DFT results

MACE-MPA-0 (machine-learned potential) predicts that TaZrC2 [R-3m] (uniaxially strained by -2% along [0001]) has a strain energy of 7.469 meV atom⁻¹ and a σ (uniaxial, tension positive) of -9.864 GPa.